DFT results

TiCo2Al2 in I4/mmm, #139 (at 6 GPa) was studied in DFT (r2SCAN) (remark: doubtful), where its volume per atom equals 12.8 Å³/atom. Within DFT (r2SCAN), CdPtSn2O6 in Cmmm, #65 (-0.75% uniaxial strain along [001]) is found to have a min. optical phonon freq. at Γ (imag. as negative) of 62.93 1/cm. Sc4SbTe4 in C2/m, #12 (-2% uniaxial strain along [001]) was studied in N12, where its average DOS within approximately ±0.2 eV of the Fermi level equals 0.321 states/eV per atom, its energy difference ΔE with respect to the unstrained lattice equals 2.088 meV/atom and its stress along the uniaxial loading direction (positive for tension) equals -1.225 GPa. Within HISS, Li2Ta2SeS3 in P3m1, #156 is found to have a calculated band gap E_g of 1.19 eV. Experimentally, HfGeO4 (I41/a) has a bulk modulus of 242 GPa. Within DFT (PBEsol), HfGeO4 in Pmn21 is found to have a B_0 of 224 GPa. Within M06-SX, InAlSb2 in P-4m2 (at 3 GPa) is found to have a calculated direct gap E_g,dir of 1.742 eV. In2NAs in R3m, #160 (on the lattice of In2NP) was studied in DFT (PBEsol), where its resistivity–mean free path product in the basal plane equals 42.50 10⁻¹⁶ Ω m² and its ρ × λ parallel to the c axis equals 98.12 10⁻¹⁶ Ω m². Ag2HgSnS3Se in Cm, #8 (+2% uniaxial strain along [010]) was studied in AM05, where its energy difference ΔE with respect to the unstrained lattice equals 1.320 meV/atom and its stress along the uniaxial loading direction (positive for tension) equals 0.859 GPa. PbHgBr2I2 in C2/m, #12 was studied in MACE-MPA-0+D3(BJ) (machine-learned potential), where its min. optical phonon freq. at Γ (imag. as negative) equals 19.82 1/cm. Co2AlSi in Fm-3m, #225 (-0.8% biaxial strain in the (110) plane) was studied in hybrid DFT (HSE06), where its net spin moment equals 0.35 μB per atom. Within DD-r2SCANH+SOC, AlGaTa2O8 in Cm, #8 is found to have a calculated band gap E_g of 6.95 eV. Ti2TaW2N5 in P3m1, #156 was studied in r2SCAN+SOC (remark: doubtful: it includes the strain energy of another functional's geometry), where its formation enthalpy equals -1.05 eV atom⁻¹. Ga2S2Te in I4_1md, #109 (+1.5% uniaxial strain along [100]) was studied in DFT (PBEsol), where its min. optical phonon freq. at Γ (imag. as negative) equals 45.29 1/cm, its one-third of the trace of the high-frequency dielectric tensor equals 6.769 and its n_∞ (orientational average) equals 2.602. Within hybrid DFT (HSE06), Hg4ZnS4Se in R3m, #160 is found to have a calculated direct gap E_g,dir of 0.647 eV. Within BLYP, Si3CGe2 in I-4m2 is found to have a volume per atom of 18.4 Å³/atom. N in P42/mnm (at 3 GPa) was studied in rVV10, where its min. optical phonon freq. at Γ (imag. as negative) equals 87.40 1/cm. Ca2N2Se in C2/c, #15 was studied in hybrid DFT (HSE06) (remark: doubtful: it relaxed to a cell whose proportions differ from the given one's by over 8%), where its formation enthalpy equals -1.04 eV atom⁻¹. potassium tetrabromomercurate(II) (K2HgBr4) in C2/m, #12 was studied in SOGGA, where its one-third of the trace of the high-frequency dielectric tensor equals 3.654 and its n_∞ (orientational average) equals 1.911. InGa2AsSb2 in P3m1 (-3% biaxial strain in the (10-10) plane) was studied in MACE-MPA-0 (machine-learned potential), where its volume per atom equals 28.9 Å³/atom. FrCs3Br4 in Cmmm, #65 was studied in PBEsol+SOC, where its calculated band gap E_g equals 3.86 eV. Pt2CuAl in I4/mmm, #139 was studied in DFT (r2SCAN) (remark: without LO-TO splitting), where its highest Γ-point phonon frequency equals 283 1/cm. Within PET-OMAD-S (machine-learned potential), Sr3Ag2Mg2P4 in P-3m1, #164 (-1% biaxial strain in the (10-10) plane) is found to have a min. optical phonon freq. at Γ (imag. as negative) of 57.52 1/cm. Measurements on LuNbO4 (C2/c) find a static permittivity of 17.4 (ceramic, microwave frequency (GHz)). scheelite lutetium orthoniobate in I4_1/a, #88 was studied in DFT (PBEsol), where its ε(0) equals 23.2. MgTaRh2 in I4/mmm was studied in DFT (r2SCAN), where its calculated band gap E_g equals 0.00 eV. Within DFT (r2SCAN), HfIn2Al in I-4m2 is found to have an average DOS within approximately ±0.2 eV of the Fermi level of 0.310 states/eV per atom and an average Fermi velocity of 7.204 10⁵ m/s. Y2SSe2 in Immm, #71 was studied in PET-OMAD-S (machine-learned potential), where its min. optical phonon freq. at Γ (imag. as negative) equals 90.52 1/cm. Within MACE-MPA-0 (machine-learned potential), ordered Si0.1Ge0.9 in Cm, #8 is found to have an elastic Debye temperature θ_D of 345.7 K. TiPtHg in P4/nmm was studied in WC, where its average DOS within approximately ±0.2 eV of the Fermi level equals 0.894 states/eV per atom. Within SevenNet-l3i5 (machine-learned potential), Cr2Ta2C3 in C2/m, #12 (+1% biaxial strain in the (010) plane) is found to have a volume per atom of 11.0 Å³/atom. K2FeGeTe4 in I-42m, #121 (-0.5% uniaxial strain along [001]) was studied in M06-SX, where its maximum atom-resolved spin moment equals 3.636 μB, its energy difference ΔE with respect to the unstrained lattice equals 0.287 meV/atom and its stress along the uniaxial loading direction (positive for tension) equals -0.275 GPa. silver aluminium oxide (AgAlO2) in P6_3/mmc, #194 was studied in PBEsol+D3(BJ), where its energy difference ΔE with respect to the R-3m phase equals -0.01 meV/atom. LaRhSn3 in I4mm, #107 was studied in DFT (r2SCAN), where its formation enthalpy equals -0.70 eV atom⁻¹.